First-principles data

C$_{13}$H$_{7}$N$_{3}$Se (P2$_{1}$) / G0W0 from r²SCAN, before the exciton / computed fundamental gap from G0W0 without electron–hole interaction: 2.16 eV
VMgLiO$_{4}$ (Cmcm) / G0W0 from r²SCAN, before the exciton / computed fundamental gap from G0W0 without electron–hole interaction: 6.01 eV
RbBe$_{2}$BO$_{3}$F$_{2}$ (R32) / G0W0 from r²SCAN, before the exciton / computed fundamental gap from G0W0 without electron–hole interaction: 9.89 eV
AlMg$_{2}$LiTe$_{4}$ (I$\bar{4}$2m) / G0W0 from r²SCAN, before the exciton / computed fundamental gap from G0W0 without electron–hole interaction: 4.08 eV
Nb$_{3}$Al$_{4}$O$_{13}$F (P3) / G0W0 from r²SCAN, before the exciton / computed fundamental gap from G0W0 without electron–hole interaction: 5.46 eV
BeB$_{2}$O$_{4}$ (Pna2$_{1}$) / G0W0 from r²SCAN, before the exciton / computed fundamental gap from G0W0 without electron–hole interaction: 11.90 eV
Rb$_{4}$NaGeO$_{3}$N$_{2}$H$_{3}$ (P$\bar{1}$) / G0W0 from r²SCAN, before the exciton / computed fundamental gap from G0W0 without electron–hole interaction: 3.97 eV
LiBa$_{2}$AlB$_{2}$F$_{14}$ (R3) / G0W0 from r²SCAN, before the exciton / computed fundamental gap from G0W0 without electron–hole interaction: 12.69 eV
Nb$_{2}$O$_{5}$ (C2) / G0W0 from r²SCAN, before the exciton / computed fundamental gap from G0W0 without electron–hole interaction: 3.18 eV
HgBeSe2 (I-42d) / G0W0 from r²SCAN, before the exciton / computed fundamental gap from G0W0 without electron–hole interaction: 2.11 eV
C4H2O2N4Se9 (C2) / G0W0 from r²SCAN, before the exciton / computed fundamental gap from G0W0 without electron–hole interaction: 2.84 eV
IrLaO$_{3}$ (Pnma) / G0W0 from r²SCAN, before the exciton / computed fundamental gap from G0W0 without electron–hole interaction: 2.01 eV